With PBEsol, we obtain for a Ti₅Co₆Zn(001) slab (#71) (18.6 Å thick film) a calculated E_g of 0.00 eV. Calculations on Ni substituting for Ag (site 1 of 3) in Ag6TaNbTe8 (P-4m2) (1 in 12) with r2SCAN yield a lattice constant a of 9.073 Å, a cell length c of 6.296 Å, a mean distance between the dopant and its 4 nearest neighbours of 2.518 Å and a change in cell volume per atom of -2.495 %. Calculations on lead incorporated on the tantalum sublattice (PbTa) (site 1 of 2) in TiTa₂WN₄ (#156) (sublattice concentration 1/8) with rMS-RPBEl (remark: doubtful: it includes the strain energy of another functional's geometry) yield a substitution energy of 6.75 eV. With HSE06, we obtain for a neutral germanium vacancy defect (VGe) (next to 2 Ge and 2 Sn) in ordered Sn₀.₂₅Ge₀.₇₅ (#63) (Ge-rich environment, 32 atoms per supercell) (remark: doubtful: it includes the strain energy of another functional's geometry) an E_form of 2.27 eV. With PET-OMat-S (machine-learned potential), we obtain for bismuth incorporated on the tantalum sublattice (BiTa) in a sheet of TaTe₂ (sublattice concentration 1/12) a substitution energy of 1.28 eV. Calculations on Al₄PAsSb₂ (#8) with PBEsol yield a speed of sound (longitudinal, polycrystalline) of 5.418 km s⁻¹, an aggregate shear-wave velocity V_S of 3.025 km s⁻¹ and a Debye characteristic temperature from elastic data of 341.9 K. Calculations on a HfNbMn₂(110) slab (#123) (4.3 Å thick film) with LDA yield a density of states within about 0.2 eV of the Fermi energy of 1.446 states/eV per atom, a spin polarization P close to the Fermi level of -44.96 % and a maximum local spin moment of 1.393 μB. With LDA, we obtain for the (010) surface of Hf4CN (Cmmm) (11.3 Å film) an E_vac − E_F of 2.99 eV. Calculations on Pb substituting for Cu in stannite Cu2ZnSiTe4 (I-42m) (1 in 8) with SOGGA11 yield a calculated energy gap between occupied and unoccupied states of 0.000 eV. Calculations on HfZrCTe (#186) with r2SCAN+D3(BJ) yield a density of states within about 0.4 eV of the Fermi energy of 0.246 states/eV per atom. With PBEsol, we obtain for Ga₂SeTe₂ (#9) an electron effective mass of 0.23 mₑ. With rev-vdW-DF2, we obtain for a nanosheet of HfBiTe (#166) (2L) an E_vac − E_F of 4.96 eV. Calculations on Na₃Li₂RuO₄ (#5) with HSE03 yield a maximum local spin moment of 2.325 μB. With HSE06+D3(BJ), we obtain for a neutral H vacancy (site 1 of 3) in LiH3NI (P21) (24-atom cell) a calculated energy gap between occupied and unoccupied states of 2.554 eV and a total magnetization of the cell of 1 μB. With PBEsol, we obtain for Ti₄N₅ (#87) a density of states within about 0.2 eV of the Fermi energy of 0.221 states/eV per atom. Calculations on Al₇P₂As₅ (#44) with r2SCAN+D4 yield a calculated maximum bandgap in the neighbourhood of the Fermi energy of 1.661 eV and a calculated energy gap between occupied and unoccupied states of 1.661 eV. Calculations on a (110) film of TiMnIrZn (about 8 Å thick, with Hf for the outermost Ti) with PBEsol yield a calculated E_g of 0.00 eV. Calculations on a slab cut parallel to the (112̄0) plane of Mg₃Pd (thickness ≈ 12 Å, Cd substituted for the outermost Mg) with rev-vdW-DF2 yield a density of states within about 0.2 eV of the Fermi energy of 0.482 states/eV per atom. With PBEsol, we obtain for a neutral tellurium vacancy defect (VTe) (site 1 of 2) in Rh₂Te (#157) (supercell of 27 atoms) a density of states within about 0.4 eV of the Fermi energy of 1.015 states/eV per atom. Calculations on manganese incorporated on the nickel sublattice (MnNi) (site 2 of 2) in TiWNi₂Si₂ (#11) (sublattice concentration 1/8) with r2SCAN yield a density of states within about 0.4 eV of the Fermi energy of 0.545 states/eV per atom. With HSE06, we obtain for a slab cut parallel to the (001) plane of Fe₄Al₃ (film thickness ~10 Å, {100}-oriented with respect to the parent cubic axes, In in place of the outermost Al) (remark: doubtful) an E_vac − E_F of 3.89 eV. Calculations on Nb₃V₃CoRh (#146) with r2SCAN yield a density ρ of 8.336 g/cm^3, a mean nearest-neighbour distance of 2.496 Å, a lattice constant a of 6.929 Å, a cell length c of 8.528 Å, a mean Nb–neighbor distance (14 nearest neighbors) of 2.859 Å and a mean V–neighbor distance (14 nearest neighbors) of 2.845 Å. With PBEsol, we obtain for an ordered Cs₀.₄Li₀.₆Br(010) slab (#12) (6.5 Å thick film) an E_vac − E_VBM of 5.66 eV. Calculations on cadmium incorporated on the indium sublattice (CdIn) (site 2 of 4) in In₄GaAlSb₆ (#5) (sublattice concentration 1/12) with r2SCAN+rVV10+SOC yield a density of states within about 0.4 eV of the Fermi energy of 0.367 states/eV per atom.